DFT results

DD-PBE0 on HSE06 geometries predicts that N at the O position paired with Sc at the Hf position in o-HfO2 (space group #29) (charge +1, spin 1/2, on the O site with 3 Hf at a mean 2.10 Å, about C1 symmetry, nucleus: Sc with 6 O at 1.99 to 2.27 Å and 1 N at 2.08 Å, part of the defect, 2.08 Å from the atom with the most spin) (remark: the electron may be partly the host's own) has a net spin on the atom (in its Voronoi cell) of 0.002 electrons. rev-vdW-DF2 predicts that Al(N(CH3)2)Br adsorbed on Al-terminated D023-ZrAl3(110) (remark: this method missed its lab check) has a formation energy (against Al(s), HBr(g), CH4(g), NH3(g) and H2(g)) of -1.45 eV. r2SCAN+rVV10//rev-vdW-DF2 predicts that the reaction Ru(dmbd)(CO)3* → Ru(CO)3* + dmbd* on Ru(10-15) precovered with 11.8 H per nm² (1.69 nm² cell, dmbd: 2,3-dimethylbutadiene) (remark: the same calculation in rev-vdW-DF2 missed its lab check on clean surfaces' barriers; the clean surface was searched harder than the layer; DFT didn't follow the whole path; it binds differently on the clean surface) has an energy of the transition state less that on the clean surface, both relative to the gas of 2.32 eV. LAK on r2SCAN geometries gives an O atom (bonded to 3 In at 2.05 to 2.10 Å) in amorphous In2O3 (defect-free, melt-quenched sample 5) (remark: such values missed their lab check; a learned potential made the glass; the sign means little, as η is near 1) a quadrupole coupling C_Q of ¹⁷O of -2.99 MHz. r2SCAN ΔSCF on r2SCAN+rVV10 geometries gives a C atom (in C2H5; bonded to 3 H and C) of the adsorbed product of the step GaEt3 → GaEt2* + Et* on bare TiN(100) (coverage 0.86 per nm²) (remark: its lab check passed, but had no case like this; the product may have lower forms) a core-level C 1s binding energy (from the Fermi level, calibrated to one measured line) of 285.15 eV. r²SCAN predicts that the (10-11) surface of Re (space group P63/mmc) (16.8 Å slab, relaxed in the 1×1 cell, cut between atomic planes 1.75 Å apart, for the outermost Re atom) (remark: in r2SCAN the structure is unstable, or nearly so, even before it's strained) has an outward displacement from the bulk site of -0.07 Å, a lateral displacement from the bulk site of 0.05 Å, a Bader charge of -0.09 e and a shortest Re-Re distance of 2.601 Å. rev-vdW-DF2 predicts that an ordered monolayer of C6H6O (R-OH → RO* + ½ H2, R = phenyl) on unmodified platinum (111) (5 molecules per square nanometre, with 2 in the computational cell) (remark: not checked against measurements) has a reaction energy per molecule (from the uncoated surface and the gas, negative if favourable) of -0.04 eV, a reaction energy per area (from the uncoated surface and the gas, negative if favourable) of -0.2 eV/nm² and a work function of the uncoated surface of 5.98 eV. PBEsol on HSE06 geometries predicts that Nb at the Sn position paired with Zn at the Sn position in rutile SnO2 (space group #136) (charge 0, spin 1/2, about Cs symmetry, nucleus: Nb with 6 O at 1.84 to 2.10 Å, part of the defect, 4.91 Å from the atom with the most spin) has a net spin on the atom (in its Voronoi cell) of -0.001 electrons. ωB97M-V/C-PCM//B3LYP-D4 with no outer waters and a literature proton hydration energy gives the aqueous half-reaction [PtCl(OH)3(H2O)2] + 2 e⁻ ⇌ [PtCl(OH)3]²⁻ + 2 H2O (remark: the same calculation in ωB97M-V/SMD missed its lab check) a standard reduction potential vs SHE of 0.59 V. ωB97M-V/SMD//B3LYP-D4 predicts that water attack facilitated by H2SO4(aq) on the SiN_x model cluster Si(NHSiH3)2F-NHSiH3 with rupture of the Si–N bond (3 extra explicit H2O, [preassociated etchant] = 1 M, associative mechanism) (remark: this method missed its lab check; no saddle was found, so a constrained structure stands in for it) has an electronic energy of the first transition state relative to the separated reactants (Si-O forms) of -31.0 kJ/mol. r²SCAN predicts that an O atom (bonded to 2 In and 1 Ga; 3.97 Å from the defect) at interstitial H (charge +1; as a hydroxyl; nearest metals Zn at 2.3 Å, Zn at 2.4 Å, Ga at 2.8 Å, Zn at 3.1 Å and Ga at 3.2 Å) in amorphous phase of In-Ga-Zn-O with 1:1:2 cation stoichiometry (remark: such values missed their lab check; a learned potential made the glass) has a quadrupole coupling C_Q of ¹⁷O of 5.13 MHz and a field-gradient asymmetry η of 0.46. HSE predicts that an As dangling bond (backed by two Ga and one As) near the interface of Al2O3 on As-terminated GaAs(001) (1.6 Å into the GaAs from interface 2, the lower As-terminated (001) face of GaAs against Al2O3, total charge +1, reaction: As-H + H in a bond of the channel → bare As + H2) (remark: one path at one site in one model; the bonds that change differ from those named; an end point may not be fully relaxed; not checked against measurements) has a reaction energy (final less initial state) of 1.31 eV. PBE0-D3(BJ)//ωB97X-D3(BJ) predicts that the oxidative addition of SiH2Cl2 to Rh(C2H4)2(acac) in the gas phase, giving Rh(SiH2Cl)(C2H4)2(acac)Cl (acac: acetylacetonate) (remark: the same calculation in ωB97M-V missed its lab check on transition metals' reaction enthalpies) has a reaction enthalpy at 298 K of 21.9 kJ/mol. ωB97X-D3(BJ) predicts that the gas-phase ligand exchange ScH2Br + BH3 → ScH3 + BH2Br has a Sc-Br distance (reacting bond in the first reactant) of 2.44 Å, a Sc-Br Mayer bond order (reacting bond in the first reactant) of 1.01, a Hirshfeld charge on the Sc in the first reactant of 0.69 e, a B-H distance (reacting bond in the second reactant) of 1.20 Å, a B-H Mayer bond order (reacting bond in the second reactant) of 0.98 and a Hirshfeld charge on the B in the second reactant of 0.18 e. HSE06 on r2SCAN geometries predicts that a Ga atom (bonded to 4 O; 2.63 Å from the defect) at interstitial H (charge -1; as H on metal; nearest metals Ga at 1.7 Å, Zn at 1.7 Å, Ga at 2.6 Å, Zn at 2.9 Å and Zn at 3.3 Å) in amorphous Ga-Zn oxide (Ga:Zn = 1:2) (remark: such values missed their lab check; a learned potential made the glass; usually not the lowest form at this charge) has a quadrupole coupling C_Q of ⁷¹Ga of 11.0 MHz. r2SCAN+rVV10//rev-vdW-DF2 predicts that the reaction of adsorbed N2H4 with adsorbed F to give adsorbed NH2NH and adsorbed HF on Rh(111) pre-covered with 9.9 F atoms per nm² (surface cell area 1.01 nm²) (remark: the same calculation in rev-vdW-DF2 missed its lab check on clean surfaces' barriers; an adsorbed state may be short-lived; the slab's lower magnetic state isn't used) has a reverse activation barrier from the separately adsorbed products of 0.84 eV. rev-vdW-DF2 on r2SCAN+rVV10 geometries predicts that the reaction Si-O + HCl → Si-Cl + H-O of one molecule with one Si-O bond in amorphous SiO2 of ordinary density, built by bond switching (lowest found in a search over such bonds) (remark: barely checked against measurements; the glass is a bond-switching model; probably about 0.2 eV too low, to judge by coupled cluster on molecules; the attacked bond doesn't fully break) has a transition-state energy (relative to the free gas and the empty glass) of 0.54 eV. B3LYP-D4/C-PCM predicts that the second intermediate in the cleavage of the Si–O bond of the SiO2 cluster model SiF3-OSi(OH)3 by HF2⁻ in aqueous solution (1 further explicit water, etchant at 1 mol/L, associative path; at this point: adduct) has a Si-O distance (bond to the leaving group) of 1.753 Å. rev-vdW-DF2//r2SCAN+rVV10 gives MgCp2 adsorbed on bare GaN(10-10) (adsorbed as the whole molecule, 1.01 per square nanometre) (remark: not checked against measurements; partly dissociated, with a bond stretched by over 18%) an adsorption energy (negative if bound) of -2.74 eV. RPBE//r2SCAN+rVV10 predicts that the etch step (*N)2(*NH)Si(OH) + H2O(g) → (*N)(*NH)Si(OH)2 + *NH (H2O breaking the Si-N back bond (to *N), with a neighbouring group of the surface as the proton's relay) on amorphous Si3N4 slab bearing 4.3 NH2 and 4.3 NH per square nanometer of surface (at the silicon atom that originally has one 1.64 Å Si-O bond and 1.71, 1.79 and 1.86 Å Si-N bonds, losing the 1.86 Å bond, 1.16 nm² per cell) (remark: r2SCAN+rVV10 missed its lab check on barriers; a higher saddle may lie on the way; a lower path may exist; its edge-sharing tetrahedra may be unusually reactive; one patch of a glass that a learned potential made; one site of one small amorphous model; the surface is metastable, as it has a lower form) has an activation barrier (from the adsorbed state) of 1.70 eV, a transition-state energy (relative to the separated reactants) of 1.47 eV and a reverse barrier of 2.79 eV. GGA-PBEsol gives the band of the bend of SiH bonded to three Si (2 modes per cell) at the reacting site after the step Ge2H6(g) → Ge2H5* + H* (at the two atoms of one dimer (bare Si and bare Si)) on otherwise H-covered Si(001)-2×1 (2.4 nm² cell) (remark: not checked against measurements; the product may have lower forms; rough, from few k-points) an infrared intensity (per cell, summed over both in-plane directions) of 440 km/mol. r2SCAN+rVV10 predicts that O-deficient t-Hf0.5Zr0.5O2 (P42/nmc) with 3.12% of O sites vacant and uncompensated (lattice-matched to the polar phase's (111) plane under +2% biaxial strain, own minimum-energy orientation, cation disorder from a single Hf16Zr16O62 SQS) (remark: this method missed its lab check; the tetragonal cell is distorted, and is tetragonal only on average) has an energy relative to the polar Pca21 film of 23.3 meV per formula unit. r2SCAN+rVV10 predicts that the reaction O-H* + Sn(tBu)(NMe2)3 → O-Sn(tBu)(NMe2)2* + HNMe2 (first ligand exchange) on a-InGaZnO4 at a surface coverage of 6.9 OH/nm² (1.16 nm² supercell) (remark: one patch of a glass that a learned potential made; charges from the smooth valence density) has a Bader charge of the reacting O atom at the transition state of -1.31 e, a Bader charge of the reacting H atom at the transition state of 0.60 e, a Bader charge of the reacting Sn atom at the transition state of 1.96 e and a Bader charge of the reacting N atom at the transition state of -1.24 e. r²SCAN gives H in an interstitial position paired with H in an interstitial position in cubic CaF2 (charge 0, D3d symmetry, local vibrational mode: the highest of 3, mainly a stretch of H-H) a harmonic wavenumber of 4548 cm-1 and a harmonic wavenumber (D in place of H at both of the defect's H) of 3217 cm-1.